DFT results

The (010) surface of ordered Cd$_{0.8}$Zn$_{0.2}$S$_{0.6}$Se$_{0.4}$ (Cm) (8.2 Å thick film) was studied in HSE, where its calculated E$_{g}$^dir equals 2.579 eV.
A 2D form of Bi1 Sb1 Se1 Te2 (R-3m) (2 layers thick) was studied in HSE06+D3(BJ), where its calculated E$_{g}$^dir equals 0.856 eV.
Within HSE12s, the (110) surface of Ag1 Mg1 P1 (F-43m) (8.6 Å thick film) is found to have a calculated E$_{g}$^dir of 0.798 eV.
The (110) surface of chalcopyrite In$_{0.5}$Ga$_{0.5}$Sb (6.7 Å thick film) was studied in HSE, where its calculated E$_{g}$^dir equals 1.006 eV. Experiment gives bulk In0.5Ga0.5Sb (alloy, F-43m) a band gap of 0.43 eV.
Within HSE, the (001) surface of I2 Pb3 S2 (C2/m) (16.2 Å thick film) is found to have a calculated E$_{g}$^dir of 2.244 eV.
The (11-20) surface of MgHgBeS3 (P3m1) (5.8 Å film) was studied in WC, where its calculated E$_{g}$^dir equals 2.084 eV.
Within HISS+SOC, the (100) surface of La1 Si1 Zn1 (I-4m2) (4.2 Å thick film) is found to have a calculated E$_{g}$^dir of 0.402 eV.
Au1 In1 Zr1 (F-43m) was studied in HSE, where its calculated E$_{g}$^dir equals 0.902 eV.
The (010) surface of Cu2 O5 Sr3 (Immm) (7.8 Å thick film) was studied in GGA-PBEsol (remark: doubtful: the gap is so narrow that the bands may be crossed or inverted), where its calculated E$_{g}$^dir equals 0.051 eV.
A (11-20) thin film of Al1 P1 S1 Zn1 (thickness t ≈ 13 Å (ordered-cell indices)) was studied in TASK, where its calculated E$_{g}$^dir equals 2.903 eV.
The (001) surface of Cd1 Na1 O2 Rb1 (C2/c) (4.8 Å thick film) was studied in HSE, where its calculated E$_{g}$^dir equals 2.362 eV.
The (11-20) surface of Sr2TeBr2 (P-3m1) (9.5 Å film) was studied in HSE12, where its calculated E$_{g}$^dir equals 3.861 eV.